Calculated properties

At the the study of a defect (r2SCAN+rVV10, along one configuration coordinate) level, a lithium-for-magnesium substitution (Li_Mg) in MgAl₂Te₂S₂ [R3̄m] shows a width of the defect's emission band at half its height, at 300 K of 0.37 eV and a defect's Huang-Rhys factor of 11.8. At the the study of a defect (r2SCAN, along one configuration coordinate) level, an arsenic-for-selenium substitution (As_Se) in YAgSe₂ [Pnma] shows a width of the defect's emission band at half its height, at 300 K of 0.32 eV and a defect's Huang-Rhys factor of 15.8. At the the study of a defect (r2SCAN, along one configuration coordinate) level, Li on Be's site in Be2AsI [I-42d] shows a width of the defect's emission band at half its height, at 300 K of 0.38 eV and a defect's Huang-Rhys factor of 8.3. According to the study of a defect (r2SCAN, along one configuration coordinate), Ga on Si's site in AgInSiSe4 [I-4] has a width of the defect's emission band at half its height, at 300 K of 0.27 eV and a defect's Huang-Rhys factor of 10.2. At the the study of a defect (r2SCAN, along one configuration coordinate) level, a sodium-for-barium substitution (Na_Ba) in Ba₃PtZrSe₂S₄ [Cc] shows a width of the defect's emission band at half its height, at 300 K of 0.39 eV and a defect's Huang-Rhys factor of 17.9. According to the study of a defect (r2SCAN, along one configuration coordinate), As on Se's site in Lu3CuSiSe7 [P63] has a width of the defect's emission band at half its height, at 300 K of 0.36 eV and a defect's Huang-Rhys factor of 19.7. At the the study of a defect (r2SCAN+rVV10, along one configuration coordinate) level, an arsenic antisite on the sulfur site (As_S) in As₂S₁₅ [C2/c] shows a width of the defect's emission band at half its height, at 300 K of 0.25 eV and a defect's Huang-Rhys factor of 7.3. At the the study of a defect (r2SCAN, along one configuration coordinate) level, a phosphorus-for-sulfur substitution (P_S) in cadmium thiogallate [C2] shows a width of the defect's emission band at half its height, at 300 K of 0.42 eV and a defect's Huang-Rhys factor of 23.8. At the the study of a defect (r2SCAN+rVV10, along one configuration coordinate) level, a magnesium antisite on the aluminum site (Mg_Al) in MgAl₂TeSeS₂ [R3m] shows a width of the defect's emission band at half its height, at 300 K of 0.49 eV and a defect's Huang-Rhys factor of 25.8. At the the study of a defect (r2SCAN, along one configuration coordinate) level, a nitrogen-for-oxygen substitution (N_O) in high-temperature barium metasilicate shows a width of the defect's emission band at half its height, at 300 K of 0.76 eV and a defect's Huang-Rhys factor of 15.9. At the the study of a defect (r2SCAN+rVV10, along one configuration coordinate) level, an arsenic antisite on the sulfur site (As_S) in orpiment (arsenic(III) sulfide) shows a width of the defect's emission band at half its height, at 300 K of 0.28 eV and a defect's Huang-Rhys factor of 9.8. At the the study of a defect (r2SCAN, along one configuration coordinate) level, Ni on Cu's site in Li2CuSnBS5 [C2221] shows a width of the defect's emission band at half its height, at 300 K of 0.27 eV and a defect's Huang-Rhys factor of 5.8. At the the study of a defect (r2SCAN, along one configuration coordinate) level, a lithium-for-magnesium substitution (Li_Mg) in LaYMgTeSe₃ [Pnma] shows a width of the defect's emission band at half its height, at 300 K of 0.39 eV and a defect's Huang-Rhys factor of 23.0.